Computed values

Calculations on rubidium tetrachloroaurate [#15] with r²SCAN+rVV10 yield a lattice vibrational free energy at 50 K of 26 meV atom⁻¹, a lattice vibrational free energy at 100 K of 19 meV atom⁻¹, a lattice vibrational free energy at 200 K of -7 meV atom⁻¹, a lattice vibrational free energy at 298 K of -44 meV atom⁻¹, a lattice vibrational free energy at 600 K of -201 meV atom⁻¹ and a lattice vibrational free energy at 1000 K of -469 meV atom⁻¹.
Calculations on Hf2RuPdSb2 [I-42d] with r2SCAN (remark: signs depend on the cell's orientation) yield a piezoelectric charge coefficient d14 of 3.5 pC/N and a piezoelectric charge coefficient d36 of 4.6 pC/N.
Calculations on BaCaZnAs2 [Cmc21] with r²SCAN+rVV10 yield a shortest Zn–As distance of 2.55 Å, a shortest Ca–As distance of 2.91 Å and a shortest Ba–As distance of 3.26 Å.
With HSE06 + spin-orbit coupling, we obtain for conduction-band electrons in As1 Mg1 P1 Sn1 [#24] a thermoelectric power at 300 K and a carrier density of 1e+18 cm⁻³ of -239 μV K⁻¹, a thermoelectric power at 300 K and a carrier density of 1e+19 cm⁻³ of -86 μV K⁻¹ and a thermoelectric power at 300 K and a carrier density of 1e+20 cm⁻³ of -54 μV K⁻¹.
With r2SCAN, we obtain for Ag1 Al5 Se8 [#111] an ordinary refractive index of 2.373 and a refractive index for light polarized along the c axis of 2.380.
With r²SCAN+U and HSE06, we obtain for Ba2 F6 Fe1 [#64] a highest LO frequency of the IR-active modes of 528 cm⁻¹.
Calculations on Al2 O6 Se1 [#58] (at 600 K) with r2SCAN yield a frequency at 50% cumulative lattice thermal conductivity for 100 nm grains of 147 cm⁻¹ and a frequency at 90% cumulative lattice thermal conductivity for 100 nm grains of 384 cm⁻¹.
Calculations on Al1 Cs3 Ge2 O7 [#15] with r2SCAN yield a percentage change in lattice constant a for a volume change of 1% of 0.29, a percent change in lattice parameter b per 1% change in volume of 0.50 and a percent change in lattice parameter c per 1% change in volume of 0.29.